We ran B3LYP-D4/C-PCM on the first intermediate in the aqueous cleavage of the Zn-O bond of Zn(OH)(H2O)2-OIn(OH)2(H2O) (a cluster model of an oxide of In, Ga, Zn or Sn, such as IGZO or ITO) by oxalic acid (3 further explicit waters, etchant at 1 mol/L, a path on which the metal first binds the new group; at this point: with the bond whole and a new group other than water on the metal) and found that its Zn-O bond distance (bond to the leaving group) is 1.995 Å.

When gaseous Zn(OSiMe3)2 (name: bis(trimethylsiloxo)zinc) is calculated with ωB97X-D3(BJ), the r(Zn-O) (center to ligand) is 1.756 Å and the bond angle ∠(O–Zn–O) is 177 degrees.